We ran r2SCAN+rVV10 on an inhibitor layer of 2,2,6,6-tetramethyl-3,5-heptanedione (enol) (bound by Hthd → C11H19O2* + ½ H2) on clean molybdenum (110) surface (in-plane cell area 1.54 nm², areal density of 0.7 molecules/nm²) and found that its work function is 3.76 eV. When initially clean Cu(110) after adsorption of 11.2 S atoms per nm² (0.72 nm² surface cell) is calculated with rev-vdW-DF2//r2SCAN+rVV10 (remark: a rebuilt layer, which a real surface needn't reach; r2SCAN+rVV10 missed its lab check on level shifts), the work function is 5.49 eV and the change in work function from the unmodified surface is 0.76 eV. When an adlayer of SiH on Ir(211) (1.09 nm² cell) is calculated with rev-vdW-DF2 (remark: lies above a mixture of thinner and denser layers in rev-vdW-DF2), the work function (12.8 per nm²) is 4.21 eV and the mean Bader charge per adsorbate (12.8 per nm²) is 0.86 e. When F/TiN(100) with 2.8 F atoms nm⁻² adsorbed on the originally clean surface (0.71 nm² surface cell) is calculated with RPBE//r2SCAN+rVV10, the work function is 4.26 eV and the change in work function from the unmodified surface is 1.63 eV.